Calculated properties

According to PBE+D3(BJ), Cs2Na2TeS (space group P4mm) (1 + 1 superlattice) has a static dielectric constant of 9.0.
At the PBEsol level, LiCuClBr (space group Pm, #6) (1/1 superlattice) shows a static dielectric constant of 5.9.
At the PBEsol level, ScInN2 (space group P3m1, #156) (1/1 superlattice) shows a static dielectric constant of 13.0.
At the PBEsol level, Al2PAs (space group R3m, #160) shows a static dielectric constant of 11.0.
At the PBEsol level, Mg2ZnCdO4 (space group P-4m2, #115) (1/1 superlattice) shows a static dielectric constant of 8.1.
Experiment gives SnO2 (P42/mnm) a static permittivity of 9 (ceramic). At the PBEsol level, anatase-type SnO2 shows a static dielectric constant of 9.6.
According to PBE+D3(BJ), Mo2S3Se (space group P3m1) has a static dielectric constant of 13.5.
At the PBE level, CsNaTe (space group P4/nmm, #129) shows a static dielectric constant of 9.2.